First-principles data

Q: What does r²SCAN0 give for CdHg2S3 (Cc)?
A: The computed smallest direct gap is 1.691 eV and the median optical transition energy E_med is 6.345 eV.

Task: estimate the optB86b-vdW result for 1T-platinum(IV) sulfide (+6.75% shear, axes [11-20] and [0001]).
Answer: computed smallest direct gap 0.715 eV

Q: What does PBEsol+SOC give for a nanosheet of thallous oxide?
A: The computed smallest direct gap is 0.825 eV.

Task: estimate the HSE06+D3 result for C8H8N18O8 (No. 2).
Answer: computed smallest direct gap 2.967 eV and direction-averaged hole mass mh (harmonic mean) 5.327 m₀

Task: estimate the HSE06 result for AgAlSiS4 (No. 82).
Answer: computed smallest direct gap 4.326 eV and direction-averaged hole mass mh (harmonic mean) 1.444 m₀

Q: What does HISS give for C4H6N2S2Sn (No. 59)?
A: The computed smallest direct gap is 5.563 eV.

Task: estimate the r²SCAN+rVV10 result for SnSe (P21/m) (-3% uniaxial strain along [100], other dimensions held).
Answer: computed smallest direct gap 0.903 eV
When unstrained SnSe (Pnma) is measured, the smallest direct gap is 1.3 eV (bulk).

Task: estimate the GW (G0W0@r²SCAN) result for In2Ga2Te3S3 (Cm).
Answer: computed smallest direct gap 1.161 eV

Q: What does HSE06 give for Sc3Ga2Al3P8 (No. 35)?
A: The computed smallest direct gap is 1.712 eV.

Task: estimate the PBE0 result for Mg2SiS4 (P-3m1) (+2% uniaxial strain along [11-20]).
Answer: computed smallest direct gap 4.042 eV

Task: estimate the HSE06+D3(BJ) result for C12H16Cl4N2O6Pt (P-1) (at 4 GPa).
Answer: computed smallest direct gap 2.686 eV

Q: What does HSE06 give for Ca3ScNSb2 (No. 71)?
A: The computed smallest direct gap is 0.823 eV.